DFT results

With vdW-DF-C09, we obtain for monoclinic tantalum molybdenum selenide (TaMo3Se8) [Cm] an electronic DOS in a window of about ±0.4 eV centered on the Fermi energy of 0.348 states/eV per atom.